Relaxed structures from a DFT study of the etch step (*O)3Si(OH) + H2O(g) + H2O(g) → (*O)2Si(OH)2 + *OH + H2O(g) (H2O breaking the Si-O back bond, with a second H2O as the proton's relay) on amorphous SiO2 with 1.4 free OH per nm²

They can include metastable forms, forms that only their symmetry keeps from distorting, and reference structures, such as a clean host or a free molecule. Many lattices were held, and may come from another functional. Learned potentials proposed many of the starting structures, and made any amorphous part.

A slab (12 H, 60 O and 29 Si atoms), relaxed in r2SCAN+rVV10 with the first 34 atoms held:
101
Lattice="12.0481 0 0 -0.1842 12.0409 0 0 0 27.5" pbc="T T F"
H 6.495 8.504 6
H 1.397 2.37 6.221
H 5.891 4.253 6.189
H 11.44 11.547 6.235
O 0.269 11.591 6.618
O 0.771 2.226 6.933
O 8.161 3.645 7.092
H 10.633 4.226 7.212
Si 6.606 3.958 7.436
Si 6.571 8.685 7.449
Si 0.771 0.764 7.654
O 7.192 10.182 7.743
H 2.94 4.14 7.884
Si 9.444 3.98 8.027
O 5.941 2.668 8.148
O 7.549 7.546 8.092
O 5.076 8.57 8.086
O 2.237 0.405 8.21
O 6.488 5.182 8.481
O 9.145 0.083 8.704
O 11.695 0.874 8.784
O 9.067 5.368 8.81
O 3.884 10.753 8.875
O 9.703 2.679 8.951
Si 7.654 6.183 8.968
Si 7.948 10.878 9
Si 3.326 0.06 9.347
Si 10.2 1.178 9.301
Si 4.285 9.267 9.312
O 8.806 9.659 9.647
O 2.968 8.441 9.835
O 6.863 11.426 10.101
O 5.329 9.28 10.562
O 2.308 11.819 10.685
Si 3.076 4.288 9.363
O 3.178 5.883 9.494
O 4.477 1.129 9.64
Si 5.38 2.446 9.625
O 4.432 3.677 10.04
O 1.836 3.674 10.228
O 6.729 2.31 10.512
O 7.376 6.394 10.55
Si 2.892 7.024 10.574
O 10.377 1.082 10.884
O 1.416 6.753 11.19
Si 9.112 9.463 11.257
O 9.103 3.2 11.622
O 10.553 10.1 11.596
O 11.788 3.21 11.735
O 4.101 7.098 11.658
Si 7.041 11.534 11.702
Si 7.685 2.461 11.773
Si 1.357 3.357 11.753
O 9.005 7.945 11.778
Si 10.469 2.321 11.935
Si 7.722 6.961 12.041
Si 5.043 8.404 11.951
Si 1.983 0.307 12.142
O 7.963 10.286 12.082
O 8.148 0.853 12.19
O 2.041 1.952 12.237
O 0.257 11.93 12.412
O 6.444 7.863 12.523
O 5.727 11.833 12.591
O 1.691 4.661 12.712
Si 1.154 6.227 12.703
Si 11.249 10.787 12.899
O 6.807 3.012 12.967
O 4.235 9.369 12.961
O 8.023 5.816 13.129
O 2.766 11.646 13.241
O 11.687 6.272 13.271
O 10.338 1.655 13.374
O 1.897 7.388 13.597
O 0.142 9.631 13.551
O 10.016 11.349 13.838
Si 9.094 0.581 13.876
Si 3.541 10.417 13.979
Si 5.958 12.036 14.252
Si 1.154 8.651 14.36
O 7.551 11.682 14.398
Si 7.055 2.705 14.554
O 9.617 4.227 14.603
H 9.336 3.267 14.709
O 5.933 1.527 14.834
O 8.493 1.918 14.775
Si 8.338 5.566 14.757
Si 11.276 6.577 14.846
O 2.415 9.584 14.851
O 4.768 11.09 14.852
O 9.693 6.615 14.985
O 7.221 4.161 15.198
H 10.419 4.373 15.168
O 0.119 7.864 15.368
O 7.37 6.589 15.632
O 11.728 5.263 15.742
H 6.492 6.221 15.755
H 0.607 5.043 15.858
H 8.143 4.515 17.348
O 8.996 4.964 17.317
H 8.769 5.893 17.443

A slab (12 H, 60 O and 29 Si atoms), relaxed in r2SCAN+rVV10 with the first 34 atoms held:
101
Lattice="12.0481 0 0 -0.1842 12.0409 0 0 0 27.5" pbc="T T F"
H 6.495 8.504 6
H 1.397 2.37 6.221
H 5.891 4.253 6.189
H 11.44 11.547 6.235
O 0.269 11.591 6.618
O 0.771 2.226 6.933
O 8.161 3.645 7.092
H 10.633 4.226 7.212
Si 6.606 3.958 7.436
Si 6.571 8.685 7.449
Si 0.771 0.764 7.654
O 7.192 10.182 7.743
H 2.94 4.14 7.884
Si 9.444 3.98 8.027
O 5.941 2.668 8.148
O 7.549 7.546 8.092
O 5.076 8.57 8.086
O 2.237 0.405 8.21
O 6.488 5.182 8.481
O 9.145 0.083 8.704
O 11.695 0.874 8.784
O 9.067 5.368 8.81
O 3.884 10.753 8.875
O 9.703 2.679 8.951
Si 7.654 6.183 8.968
Si 7.948 10.878 9
Si 3.326 0.06 9.347
Si 10.2 1.178 9.301
Si 4.285 9.267 9.312
O 8.806 9.659 9.647
O 2.968 8.441 9.835
O 6.863 11.426 10.101
O 5.329 9.28 10.562
O 2.308 11.819 10.685
Si 2.931 4.266 9.362
O 2.937 5.865 9.499
O 4.486 1.152 9.657
Si 5.346 2.525 9.664
O 4.318 3.716 9.997
O 1.718 3.575 10.23
O 7.361 6.454 10.529
Si 2.857 7.024 10.595
O 6.533 2.672 10.788
O 10.332 1.02 10.879
Si 9.239 9.534 11.225
O 1.443 6.813 11.367
O 4.178 7.02 11.555
O 10.689 10.101 11.634
O 9.077 8.011 11.706
Si 7.085 11.531 11.68
O 9.091 3.164 11.787
Si 1.327 3.251 11.792
O 11.763 3.022 11.921
Si 5.034 8.372 11.908
Si 10.395 2.165 12.012
Si 7.597 2.51 12.002
Si 7.753 7.109 11.951
O 8.163 10.407 12.045
O 7.918 0.919 12.075
Si 2.078 0.249 12.196
O 2.1 1.892 12.27
O 6.479 7.966 12.496
O 5.792 11.473 12.637
O 0.373 11.844 12.556
O 1.725 4.57 12.695
Si 1.252 6.138 12.838
O 4.103 9.22 12.901
Si 11.421 10.639 12.991
O 8.122 6.011 13.053
O 2.905 11.59 13.269
O 10.196 1.368 13.381
O 7.138 2.952 13.487
O 11.818 6.147 13.502
O 0.32 9.413 13.479
H 9.416 3.962 13.707
O 2.052 7.22 13.779
Si 3.603 10.297 13.991
O 10.295 11.109 14.119
Si 9.302 0.25 14.234
Si 6.111 11.641 14.258
Si 1.305 8.538 14.435
O 7.729 11.33 14.36
O 9.402 4.364 14.585
Si 8.669 5.828 14.571
O 6.092 1.078 14.87
O 2.491 9.537 14.925
O 4.911 10.729 14.878
Si 7.269 2.208 14.967
Si 11.391 6.597 15.032
O 9.813 6.931 14.954
O 8.692 1.424 15.245
O 0.271 7.868 15.508
O 7.509 5.952 15.677
H 7.004 5.133 15.822
O 6.995 3.26 16.147
O 11.632 5.404 16.117
H 9.825 3.767 16.585
H 7.796 3.41 16.729
H 0.368 5.488 16.666
O 9.291 3.692 17.392
H 9.379 4.556 17.809

A slab (12 H, 60 O and 29 Si atoms), relaxed in r2SCAN+rVV10 with the first 34 atoms held:
101
Lattice="12.0481 0 0 -0.1842 12.0409 0 0 0 27.5" pbc="T T F"
H 6.495 8.504 6
H 1.397 2.37 6.221
H 5.891 4.253 6.189
H 11.44 11.547 6.235
O 0.269 11.591 6.618
O 0.771 2.226 6.933
O 8.161 3.645 7.092
H 10.633 4.226 7.212
Si 6.606 3.958 7.436
Si 6.571 8.685 7.449
Si 0.771 0.764 7.654
O 7.192 10.182 7.743
H 2.94 4.14 7.884
Si 9.444 3.98 8.027
O 5.941 2.668 8.148
O 7.549 7.546 8.092
O 5.076 8.57 8.086
O 2.237 0.405 8.21
O 6.488 5.182 8.481
O 9.145 0.083 8.704
O 11.695 0.874 8.784
O 9.067 5.368 8.81
O 3.884 10.753 8.875
O 9.703 2.679 8.951
Si 7.654 6.183 8.968
Si 7.948 10.878 9
Si 3.326 0.06 9.347
Si 10.2 1.178 9.301
Si 4.285 9.267 9.312
O 8.806 9.659 9.647
O 2.968 8.441 9.835
O 6.863 11.426 10.101
O 5.329 9.28 10.562
O 2.308 11.819 10.685
Si 2.942 4.276 9.356
O 3.016 5.874 9.492
Si 5.335 2.515 9.641
O 4.484 1.143 9.651
O 4.305 3.694 10.005
O 1.709 3.621 10.22
O 7.374 6.435 10.538
Si 2.874 7.026 10.586
O 6.556 2.67 10.69
O 10.386 1.06 10.881
O 1.435 6.786 11.296
Si 9.176 9.537 11.253
O 4.149 7.063 11.604
O 9.098 3.216 11.656
O 9.058 8.006 11.743
O 10.603 10.145 11.698
Si 7.075 11.584 11.682
Si 1.325 3.282 11.778
Si 7.629 2.541 11.882
O 11.768 3.084 11.924
Si 5.056 8.389 11.93
O 7.989 0.953 11.976
Si 10.383 2.244 11.984
Si 7.769 7.049 11.976
O 8.048 10.363 12.06
Si 2.049 0.269 12.178
O 2.098 1.916 12.255
O 6.476 7.888 12.525
O 0.34 11.887 12.535
O 5.779 11.674 12.641
O 1.76 4.587 12.697
Si 1.232 6.149 12.775
O 4.23 9.286 12.976
Si 11.369 10.714 13.023
O 8.144 5.929 13.066
O 7.048 3.012 13.294
O 2.865 11.614 13.263
O 10.155 1.496 13.379
O 11.771 6.142 13.366
O 0.264 9.494 13.539
O 2 7.26 13.71
Si 3.616 10.366 14.011
O 10.284 11.243 14.163
Si 9.296 0.396 14.276
O 7.723 11.487 14.334
Si 6.117 11.897 14.261
Si 1.249 8.548 14.422
Si 8.496 5.573 14.614
O 6.237 1.343 14.869
Si 7.531 2.637 14.852
H 3.625 3.276 14.863
O 8.615 4.005 14.931
O 2.486 9.532 14.892
O 4.881 10.979 14.878
Si 11.432 6.411 14.959
H 4.53 2.026 15.086
O 9.813 6.432 15.053
O 8.717 1.552 15.318
O 0.182 7.779 15.419
O 4.107 2.786 15.54
H 6.815 6.885 15.451
O 7.224 6.023 15.57
H 5.462 3.274 15.893
O -0.019 5.225 15.891
O 6.482 3.465 16.009
H 6.65 4.442 16.047
H 11.506 4.42 15.951

A slab (12 H, 60 O and 29 Si atoms), relaxed in r2SCAN+rVV10 with the first 34 atoms held:
101
Lattice="12.0481 0 0 -0.1842 12.0409 0 0 0 27.5" pbc="T T F"
H 6.495 8.504 6
H 1.397 2.37 6.221
H 5.891 4.253 6.189
H 11.44 11.547 6.235
O 0.269 11.591 6.618
O 0.771 2.226 6.933
O 8.161 3.645 7.092
H 10.633 4.226 7.212
Si 6.606 3.958 7.436
Si 6.571 8.685 7.449
Si 0.771 0.764 7.654
O 7.192 10.182 7.743
H 2.94 4.14 7.884
Si 9.444 3.98 8.027
O 5.941 2.668 8.148
O 7.549 7.546 8.092
O 5.076 8.57 8.086
O 2.237 0.405 8.21
O 6.488 5.182 8.481
O 9.145 0.083 8.704
O 11.695 0.874 8.784
O 9.067 5.368 8.81
O 3.884 10.753 8.875
O 9.703 2.679 8.951
Si 7.654 6.183 8.968
Si 7.948 10.878 9
Si 3.326 0.06 9.347
Si 10.2 1.178 9.301
Si 4.285 9.267 9.312
O 8.806 9.659 9.647
O 2.968 8.441 9.835
O 6.863 11.426 10.101
O 5.329 9.28 10.562
O 2.308 11.819 10.685
Si 2.951 4.273 9.354
O 3.018 5.872 9.487
O 4.483 1.143 9.647
Si 5.338 2.511 9.644
O 4.316 3.698 10.003
O 1.717 3.611 10.208
O 7.364 6.437 10.534
Si 2.873 7.023 10.58
O 6.554 2.638 10.704
O 10.363 1.059 10.884
O 1.429 6.794 11.283
Si 9.173 9.536 11.251
O 4.152 7.054 11.595
O 9.076 3.212 11.67
O 9.053 8.004 11.742
O 10.601 10.142 11.689
Si 7.068 11.576 11.685
Si 1.322 3.28 11.764
Si 7.609 2.539 11.918
O 11.759 3.098 11.886
Si 5.052 8.382 11.926
O 7.975 0.945 12.04
Si 10.379 2.256 11.975
Si 7.767 7.043 11.968
O 8.048 10.361 12.063
Si 2.038 0.266 12.176
O 2.077 1.91 12.245
O 6.476 7.885 12.531
O 0.327 11.886 12.528
O 5.758 11.637 12.624
O 1.744 4.592 12.673
Si 1.216 6.147 12.756
O 8.154 5.913 13.047
O 4.212 9.262 12.975
Si 11.345 10.727 13.02
O 7.026 3.039 13.318
O 11.752 6.136 13.343
O 2.841 11.589 13.257
O 10.183 1.526 13.383
O 0.226 9.507 13.563
O 1.972 7.26 13.7
Si 3.593 10.346 14.005
O 10.236 11.266 14.13
Si 9.253 0.438 14.235
Si 6.077 11.885 14.243
Si 1.217 8.543 14.418
O 7.693 11.505 14.351
Si 8.393 5.679 14.642
O 6.167 1.33 14.824
Si 7.406 2.642 14.901
Si 11.433 6.377 14.943
O 2.464 9.515 14.892
O 4.865 10.943 14.872
H 7.068 7.462 15.043
O 8.216 4.169 15.135
O 9.821 6.341 15.07
O 8.681 1.629 15.251
O 7.241 6.591 15.417
O 0.156 7.759 15.412
H 11.615 4.375 15.904
O 0.044 5.209 15.86
O 6.445 3.058 16.338
H 6.114 5.909 16.348
H 5.748 2.384 16.393
H 4.634 5.405 16.518
H 6.068 4.035 16.566
O 5.528 5.283 16.858

A slab (12 H, 60 O and 29 Si atoms), relaxed in r2SCAN+rVV10 with the first 34 atoms held:
101
Lattice="12.0481 0 0 -0.1842 12.0409 0 0 0 27.5" pbc="T T F"
H 6.495 8.504 6
H 1.397 2.37 6.221
H 5.891 4.253 6.189
H 11.44 11.547 6.235
O 0.269 11.591 6.618
O 0.771 2.226 6.933
O 8.161 3.645 7.092
H 10.633 4.226 7.212
Si 6.606 3.958 7.436
Si 6.571 8.685 7.449
Si 0.771 0.764 7.654
O 7.192 10.182 7.743
H 2.94 4.14 7.884
Si 9.444 3.98 8.027
O 5.941 2.668 8.148
O 7.549 7.546 8.092
O 5.076 8.57 8.086
O 2.237 0.405 8.21
O 6.488 5.182 8.481
O 9.145 0.083 8.704
O 11.695 0.874 8.784
O 9.067 5.368 8.81
O 3.884 10.753 8.875
O 9.703 2.679 8.951
Si 7.654 6.183 8.968
Si 7.948 10.878 9
Si 3.326 0.06 9.347
Si 10.2 1.178 9.301
Si 4.285 9.267 9.312
O 8.806 9.659 9.647
O 2.968 8.441 9.835
O 6.863 11.426 10.101
O 5.329 9.28 10.562
O 2.308 11.819 10.685
Si 2.936 4.28 9.357
O 3.01 5.877 9.506
Si 5.331 2.518 9.64
O 4.486 1.143 9.651
O 4.3 3.696 10.001
O 1.702 3.622 10.215
O 7.385 6.426 10.543
Si 2.864 7.033 10.596
O 6.553 2.685 10.69
O 10.4 1.064 10.879
O 1.425 6.81 11.308
Si 9.166 9.54 11.256
O 9.108 3.225 11.645
O 4.139 7.076 11.618
O 10.591 10.157 11.696
Si 7.073 11.594 11.68
Si 1.331 3.293 11.78
O 9.056 8.009 11.751
O 8.012 0.955 11.931
Si 7.644 2.537 11.861
O 11.771 3.094 11.93
Si 5.058 8.392 11.934
Si 10.393 2.252 11.973
Si 7.774 7.044 11.982
O 8.028 10.358 12.063
Si 2.051 0.283 12.174
O 2.1 1.925 12.239
O 6.475 7.873 12.528
O 0.337 11.906 12.522
O 1.758 4.605 12.682
O 5.786 11.739 12.651
Si 1.228 6.159 12.786
O 4.265 9.308 12.99
Si 11.386 10.719 13.005
O 8.159 5.931 13.085
O 7.081 2.979 13.294
O 2.862 11.618 13.254
O 10.14 1.498 13.365
O 11.771 6.152 13.387
O 0.296 9.509 13.501
O 2 7.271 13.72
Si 3.624 10.388 14.011
O 10.306 11.235 14.162
Si 9.326 0.379 14.268
O 7.73 11.522 14.321
Si 6.117 11.945 14.274
Si 1.255 8.567 14.417
Si 8.544 5.542 14.615
Si 7.574 2.598 14.838
O 6.298 1.373 14.943
O 8.653 3.966 14.917
O 2.496 9.55 14.892
O 4.886 11.02 14.881
Si 11.472 6.416 14.994
O 9.839 6.397 15.09
O 8.792 1.542 15.35
H 6.769 6.758 15.428
O 0.165 7.837 15.413
O 7.237 5.932 15.581
H 10.399 2.628 15.7
H 11.798 4.371 15.932
O 0.085 5.3 15.933
O 11.306 2.765 16.029
O 6.568 3.477 16.046
H 6.642 4.489 15.984
H 5.662 3.135 16.073
H 11.274 2.49 16.951

A slab (12 H, 60 O and 29 Si atoms), relaxed in r2SCAN+rVV10 with the first 34 atoms held:
101
Lattice="12.0481 0 0 -0.1842 12.0409 0 0 0 27.5" pbc="T T F"
H 6.495 8.504 6
H 1.397 2.37 6.221
H 5.891 4.253 6.189
H 11.44 11.547 6.235
O 0.269 11.591 6.618
O 0.771 2.226 6.933
O 8.161 3.645 7.092
H 10.633 4.226 7.212
Si 6.606 3.958 7.436
Si 6.571 8.685 7.449
Si 0.771 0.764 7.654
O 7.192 10.182 7.743
H 2.94 4.14 7.884
Si 9.444 3.98 8.027
O 5.941 2.668 8.148
O 7.549 7.546 8.092
O 5.076 8.57 8.086
O 2.237 0.405 8.21
O 6.488 5.182 8.481
O 9.145 0.083 8.704
O 11.695 0.874 8.784
O 9.067 5.368 8.81
O 3.884 10.753 8.875
O 9.703 2.679 8.951
Si 7.654 6.183 8.968
Si 7.948 10.878 9
Si 3.326 0.06 9.347
Si 10.2 1.178 9.301
Si 4.285 9.267 9.312
O 8.806 9.659 9.647
O 2.968 8.441 9.835
O 6.863 11.426 10.101
O 5.329 9.28 10.562
O 2.308 11.819 10.685
Si 3.058 4.285 9.359
O 3.138 5.879 9.517
O 4.48 1.134 9.641
Si 5.374 2.461 9.632
O 4.423 3.693 10.03
O 1.829 3.62 10.198
O 7.367 6.404 10.546
O 6.688 2.389 10.58
Si 2.868 7.03 10.592
O 10.389 1.058 10.877
O 1.401 6.762 11.228
Si 9.116 9.492 11.258
O 9.152 3.205 11.581
O 10.558 10.106 11.61
O 11.818 3.174 11.745
Si 1.385 3.32 11.74
O 4.087 7.114 11.671
Si 7.046 11.569 11.705
Si 7.728 2.481 11.785
O 9.002 7.968 11.776
Si 10.491 2.296 11.924
Si 7.707 7.008 12.01
Si 5.024 8.423 11.956
O 7.966 10.31 12.078
Si 1.99 0.286 12.15
O 8.147 0.878 12.161
O 2.07 1.925 12.236
O 0.263 11.914 12.423
O 6.432 7.881 12.524
O 5.732 11.877 12.6
O 1.765 4.623 12.664
Si 1.163 6.156 12.723
Si 11.275 10.762 12.92
O 4.254 9.375 13
O 7.011 3.073 13.069
O 8.007 5.874 13.124
O 11.686 6.086 13.276
O 2.751 11.615 13.256
O 10.333 1.63 13.355
O 1.865 7.318 13.644
O 0.153 9.593 13.554
Si 9.161 0.543 13.949
O 10.062 11.315 13.892
Si 3.527 10.407 14.019
Si 6.167 0.043 14.261
Si 1.105 8.575 14.391
O 7.57 11.666 14.366
Si 7.324 2.7 14.627
Si 8.2 5.699 14.744
O 6.091 1.594 14.865
Si 11.362 6.294 14.881
O 2.394 9.528 14.859
O 4.764 11.148 14.853
O 8.647 1.813 14.953
O 9.753 6.071 15.085
O 7.647 4.194 15.224
O -0.021 7.768 15.306
H 6.39 6.72 15.577
O 7.347 6.794 15.573
O 0.104 5.141 15.681
H 11.446 3.129 15.823
H 10.106 2.411 15.987
O 10.938 2.594 16.451
H -0.062 5.075 16.662
H 11.069 3.781 17.769
O 11.441 4.603 18.164
H 10.691 5.099 18.504

A slab (10 H, 59 O and 29 Si atoms), relaxed in r2SCAN+rVV10 with the first 34 atoms held:
98
Lattice="12.0481 0 0 -0.1842 12.0409 0 0 0 27.5" pbc="T T F"
H 6.495 8.504 6
H 1.397 2.37 6.221
H 5.891 4.253 6.189
H 11.44 11.547 6.235
O 0.269 11.591 6.618
O 0.771 2.226 6.933
O 8.161 3.645 7.092
H 10.633 4.226 7.212
Si 6.606 3.958 7.436
Si 6.571 8.685 7.449
Si 0.771 0.764 7.654
O 7.192 10.182 7.743
H 2.94 4.14 7.884
Si 9.444 3.98 8.027
O 5.941 2.668 8.148
O 7.549 7.546 8.092
O 5.076 8.57 8.086
O 2.237 0.405 8.21
O 6.488 5.182 8.481
O 9.145 0.083 8.704
O 11.695 0.874 8.784
O 9.067 5.368 8.81
O 3.884 10.753 8.875
O 9.703 2.679 8.951
Si 7.654 6.183 8.968
Si 7.948 10.878 9
Si 3.326 0.06 9.347
Si 10.2 1.178 9.301
Si 4.285 9.267 9.312
O 8.806 9.659 9.647
O 2.968 8.441 9.835
O 6.863 11.426 10.101
O 5.329 9.28 10.562
O 2.308 11.819 10.685
Si 2.936 4.271 9.358
O 2.959 5.87 9.485
O 4.485 1.15 9.653
Si 5.342 2.521 9.661
O 4.319 3.714 9.997
O 1.718 3.592 10.225
O 7.358 6.449 10.531
Si 2.859 7.022 10.586
O 6.526 2.652 10.786
O 10.327 1.025 10.884
Si 9.232 9.535 11.226
O 1.436 6.806 11.335
O 4.175 7.018 11.553
O 10.679 10.108 11.633
O 9.075 3.172 11.744
O 9.07 8.01 11.71
Si 7.077 11.529 11.681
Si 1.322 3.267 11.785
O 11.757 3.041 11.9
Si 7.75 7.104 11.949
Si 5.028 8.37 11.907
Si 10.385 2.193 11.999
Si 7.596 2.513 11.994
O 8.146 10.396 12.046
O 7.914 0.915 12.101
Si 2.067 0.26 12.19
O 2.093 1.903 12.258
O 6.47 7.948 12.506
O 0.357 11.868 12.543
O 5.774 11.466 12.622
O 1.708 4.585 12.691
Si 1.23 6.155 12.816
O 4.098 9.218 12.9
Si 11.4 10.67 12.989
O 8.123 6.002 13.054
O 2.888 11.59 13.263
O 10.171 1.447 13.398
O 11.785 6.19 13.448
O 7.148 2.986 13.474
O 0.293 9.453 13.503
O 2.025 7.247 13.746
H 9.316 3.769 13.973
Si 3.585 10.297 13.986
O 10.256 11.167 14.086
Si 9.257 0.304 14.215
Si 6.087 11.643 14.243
Si 1.28 8.549 14.434
O 7.704 11.345 14.359
Si 8.689 5.831 14.558
O 9.39 4.374 14.718
O 6.038 1.082 14.827
O 9.81 6.94 14.949
O 2.477 9.537 14.921
O 4.9 10.718 14.87
Si 7.185 2.235 14.96
Si 11.402 6.589 15.012
O 8.619 1.463 15.225
O 0.254 7.865 15.498
O 7.474 5.86 15.645
H 7.02 6.681 15.847
H 11.19 4.605 15.935
O 11.739 5.391 16.04
O 6.787 3.227 16.137
H 6.99 4.175 16.085

A slab (10 H, 59 O and 29 Si atoms), relaxed in r2SCAN+rVV10 with the first 34 atoms held:
98
Lattice="12.0481 0 0 -0.1842 12.0409 0 0 0 27.5" pbc="T T F"
H 6.495 8.504 6
H 1.397 2.37 6.221
H 5.891 4.253 6.189
H 11.44 11.547 6.235
O 0.269 11.591 6.618
O 0.771 2.226 6.933
O 8.161 3.645 7.092
H 10.633 4.226 7.212
Si 6.606 3.958 7.436
Si 6.571 8.685 7.449
Si 0.771 0.764 7.654
O 7.192 10.182 7.743
H 2.94 4.14 7.884
Si 9.444 3.98 8.027
O 5.941 2.668 8.148
O 7.549 7.546 8.092
O 5.076 8.57 8.086
O 2.237 0.405 8.21
O 6.488 5.182 8.481
O 9.145 0.083 8.704
O 11.695 0.874 8.784
O 9.067 5.368 8.81
O 3.884 10.753 8.875
O 9.703 2.679 8.951
Si 7.654 6.183 8.968
Si 7.948 10.878 9
Si 3.326 0.06 9.347
Si 10.2 1.178 9.301
Si 4.285 9.267 9.312
O 8.806 9.659 9.647
O 2.968 8.441 9.835
O 6.863 11.426 10.101
O 5.329 9.28 10.562
O 2.308 11.819 10.685
Si 2.982 4.272 9.357
O 3.019 5.872 9.468
O 4.478 1.143 9.637
Si 5.35 2.491 9.648
O 4.362 3.707 10.01
O 1.76 3.607 10.217
O 7.348 6.442 10.53
Si 2.864 7.015 10.571
O 6.565 2.478 10.736
O 10.317 1.062 10.893
Si 9.208 9.508 11.225
O 1.426 6.782 11.281
O 4.164 7.016 11.56
O 10.654 10.106 11.578
O 9.035 3.176 11.696
O 9.057 7.987 11.718
Si 7.065 11.503 11.69
O 11.754 3.117 11.823
Si 1.326 3.295 11.768
Si 5.021 8.365 11.908
Si 10.392 2.269 11.985
Si 7.594 2.494 11.974
Si 7.742 7.069 11.961
O 8.098 10.343 12.053
Si 2.035 0.273 12.175
O 7.988 0.866 12.245
O 2.065 1.917 12.25
O 6.455 7.916 12.516
O 0.316 11.893 12.493
O 5.732 11.498 12.583
O 1.717 4.605 12.684
Si 1.207 6.169 12.776
O 4.083 9.225 12.886
Si 11.324 10.724 12.936
O 8.12 5.946 13.042
O 2.842 11.594 13.253
O 10.217 1.575 13.411
O 6.956 3.032 13.35
O 11.763 6.186 13.403
O 0.193 9.521 13.529
O 1.966 7.309 13.68
O 10.102 11.258 13.911
Si 9.114 0.428 14.011
Si 3.532 10.293 13.966
Si 6.004 11.661 14.222
Si 1.201 8.583 14.401
O 7.613 11.412 14.382
Si 8.692 5.718 14.542
O 5.863 1.109 14.747
H 9.202 3.394 14.702
O 9.477 4.323 14.743
Si 6.958 2.297 14.837
O 4.844 10.715 14.85
O 9.794 6.843 14.932
O 2.416 9.548 14.894
O 8.457 1.634 15.007
Si 11.394 6.556 14.979
H 6.806 6.506 15.506
O 0.203 7.862 15.461
O 7.435 5.785 15.59
H 11.26 4.582 15.907
O 6.569 3.286 16.016
H 6.826 4.227 15.986
O 11.807 5.371 15.993

A slab (10 H, 59 O and 29 Si atoms), relaxed in r2SCAN+rVV10 with the first 34 atoms held:
98
Lattice="12.0481 0 0 -0.1842 12.0409 0 0 0 27.5" pbc="T T F"
H 6.495 8.504 6
H 1.397 2.37 6.221
H 5.891 4.253 6.189
H 11.44 11.547 6.235
O 0.269 11.591 6.618
O 0.771 2.226 6.933
O 8.161 3.645 7.092
H 10.633 4.226 7.212
Si 6.606 3.958 7.436
Si 6.571 8.685 7.449
Si 0.771 0.764 7.654
O 7.192 10.182 7.743
H 2.94 4.14 7.884
Si 9.444 3.98 8.027
O 5.941 2.668 8.148
O 7.549 7.546 8.092
O 5.076 8.57 8.086
O 2.237 0.405 8.21
O 6.488 5.182 8.481
O 9.145 0.083 8.704
O 11.695 0.874 8.784
O 9.067 5.368 8.81
O 3.884 10.753 8.875
O 9.703 2.679 8.951
Si 7.654 6.183 8.968
Si 7.948 10.878 9
Si 3.326 0.06 9.347
Si 10.2 1.178 9.301
Si 4.285 9.267 9.312
O 8.806 9.659 9.647
O 2.968 8.441 9.835
O 6.863 11.426 10.101
O 5.329 9.28 10.562
O 2.308 11.819 10.685
Si 2.936 4.27 9.358
O 2.957 5.869 9.487
O 4.486 1.15 9.654
Si 5.344 2.521 9.661
O 4.319 3.714 9.997
O 1.719 3.59 10.227
O 7.359 6.448 10.531
Si 2.859 7.022 10.587
O 6.532 2.656 10.782
O 10.328 1.023 10.883
Si 9.232 9.535 11.227
O 1.437 6.807 11.338
O 4.175 7.019 11.554
O 10.68 10.105 11.637
O 9.069 8.011 11.712
Si 7.079 11.531 11.681
O 9.082 3.171 11.758
Si 1.323 3.264 11.786
O 11.758 3.036 11.904
Si 7.747 7.106 11.949
Si 5.027 8.371 11.908
Si 10.39 2.184 12.002
Si 7.598 2.512 11.994
O 8.148 10.398 12.046
O 7.918 0.916 12.093
Si 2.068 0.257 12.191
O 2.093 1.901 12.26
O 6.47 7.954 12.502
O 0.36 11.861 12.547
O 5.778 11.474 12.626
O 1.706 4.583 12.693
Si 1.233 6.154 12.817
O 4.098 9.222 12.899
Si 11.403 10.662 12.994
O 8.123 6.005 13.055
O 2.89 11.592 13.265
O 10.181 1.427 13.394
O 7.141 2.981 13.471
O 11.787 6.192 13.45
O 0.295 9.444 13.507
O 2.03 7.243 13.748
H 9.364 3.853 13.858
Si 3.589 10.299 13.987
O 10.263 11.155 14.098
Si 9.266 0.295 14.221
Si 6.092 11.648 14.248
Si 1.287 8.545 14.437
O 7.71 11.343 14.361
Si 8.695 5.845 14.556
O 9.385 4.374 14.669
O 6.054 1.086 14.842
O 2.482 9.537 14.923
O 4.901 10.726 14.871
Si 7.204 2.239 14.959
Si 11.413 6.586 15.016
O 9.819 6.943 14.969
O 8.634 1.46 15.227
O 0.265 7.859 15.506
O 7.465 5.917 15.626
H 11.21 4.586 15.906
O 11.744 5.379 16.036
O 6.82 3.243 16.133
H 7.002 4.193 16.057
H 7.481 6.609 16.291
